a single Ti adatom on monolayer h-BN under 1.5% of biaxial tension by r²SCAN+rVV10 -> distance to the nearest N atom (at the easiest hop's saddle) 2.38 Å, height above the clean surface's outermost atom (at the easiest hop's saddle) 2.33 Å, Bader charge (at the easiest hop's saddle) 0.33 e, magnitude of its Hirshfeld spin moment (at the easiest hop's saddle) 3.37 μB